Computed values

formula; space group; theory; calculated absorption edge offset above Eg [eV]; optical absorption edge at 10 μm⁻¹ (direct transitions only) [eV]; coefficient of direct absorption for 589 nm light [per μm]; ideal solar cell efficiency for a 0.5 μm thick absorber with direct absorption only [%]
CsEuVS4; P21/m; r²SCAN+rVV10 shifted to the HSE06 gap; 0.05; 1.58; 3.5; 31.6